DFT results

| compound | symmetry | system | functional | remark | magnetization M [Bohr magnetons per atom] |
|---|---|---|---|---|---|
| monoclinic vanadium indium fluoride (VInF$_{3}$) | C2/m | (110)-oriented surface, 11.1 Å thick film | r²SCAN+D3(BJ)-ATM | - | 0.51 |
| tetragonal Fe$_{2}$Sr$_{2}$Ca$_{3}$BaO$_{12}$ | P-4 | - | PBEsol | doubtful | 0.40 |
| tetragonal intermetallic RuIr$_{2}$Co | I4/mmm | (100)-oriented surface, 7.5 Å thick film | vdW-DF2 | doubtful: the cells may be in different spin or electronic states, so their differences needn't come from the stated change | 0.13 |
| intermetallic TaAu | - | slab model of the (101) surface, slab thickness ca. 12 Å, Miller indices {111} in the underlying cubic lattice, V substitution at the outermost Ta positions | PBEsol | - | 0.45 |
| tetragonal calcium cobalt arsenide (CaCo$_{4}$As$_{2}$) | P4$_{2}$/mnm | (100)-oriented surface, 14.4 Å thick film | r²SCAN | - | 0.99 |
| alpha-titanium trichloride | - | - | r²SCAN+rVV10 | - | 0.25 |
| rhombohedral rubidium erbium oxide (RbErO$_{2}$) | R-3m | (11-20)-oriented surface, 3.4 Å thick film | HISS | - | 0.75 |
| GdIr2Si2 | I4/mmm | (100) surface, 6.1 Å film | PBEsol | not the ground state | 1.42 |
| tetragonal NpAsTe | P4/nmm | (100)-oriented surface, 6.1 Å thick film | PBEsol | - | 1.13 |
| Co2PrB2 | I4/mmm, #139 | (101) slab, 9.9 Å film | PBEsol | doubtful: the run may have ended in a false, metastable or unconverged electronic or spin state | 0.43 |
| monoclinic intermetallic MnPd$_{3}$Pt$_{2}$ | C2 | - | PBEsol | not the ground state | 0.75 |
| tetragonal nickel oxide | I4/mmm | - | LDA+U+SOC | - | 1.00 |
| orthorhombic intermetallic MnCo$_{5}$Ga$_{6}$ | Immm | (001)-oriented surface, 6.0 Å thick film | PBEsol | - | 0.38 |
| rhombohedral intermetallic Fe$_{4}$Co$_{3}$ | R-3m | (10-11)-oriented surface, 10.1 Å thick film | PBEsol | - | 2.28 |
| PtFeO2 | - | (11-20) film, about 8 Å thick (on the ordered crystal's own axes), with Cr for the outermost Fe | HSE03 | - | 0.39 |
| MnZn4Ga8 | Immm | - | PBEsol | - | 0.14 |
| monoclinic potassium tetrachloroferrate(III) | P2$_{1}$/c | - | LDA | - | 0.83 |
| YMnSiN | - | (100) film, about 7 Å thick (on the ordered crystal's own axes), with Fe for the outermost Mn | PBEsol | - | 0.33 |
| intermetallic ScZr$_{2}$Co | - | slab model of the (100) surface, around 9 Å in thickness, indices relative to the ordered structure's axes, outermost Co exchanged for Ir | LDA | - | 0.00 |
| V2OF4 | C2/c | - | HISS | - | 0.57 |
| MnNi2Zn | Fm-3m | (110) surface, 4.0 Å film | r²SCAN | - | 1.24 |
| Li2IrBr6 | P-31m | - | vdW-DF2 | - | 0.05 |
| orthorhombic intermetallic Co$_{5}$PtAl$_{2}$ | Amm2 | - | N12 | - | 0.76 |
| MnBiSe2Br | Pnma | (010) surface, 8.0 Å film | r²SCAN+rVV10 | not the ground state | 1.00 |
| monoclinic intermetallic FeCoNi$_{3}$Pt$_{3}$ | C2/m | - | rVV10 | - | 1.00 |
| MnRh3Pt | P21/m | (010) surface, 7.6 Å film | PBEsol | not the ground state | 0.64 |
| tetragonal intermetallic IrNi$_{4}$ | I4/m | (101)-oriented surface, 9.0 Å thick film | optPBE-vdW | - | 0.37 |
| FeCo4Ni2 | R3m | - | r²SCAN | - | 1.64 |
| Co2Pd3Ni4 | C2/m | - | LDA | - | 0.81 |
| monoclinic intermetallic Fe$_{2}$Pd$_{8}$Au | C2/m | (001)-oriented surface, 11.8 Å thick film | HSE06 | - | 0.87 |
| Ni7Al | I4/mmm | (100) surface, 5.2 Å film | r²SCAN | - | 0.54 |
| orthorhombic vanadium gallium oxide (VGaO$_{3}$) | Cmcm | (010)-oriented surface, 6.0 Å thick film | PBEsol | not the ground state | 0.40 |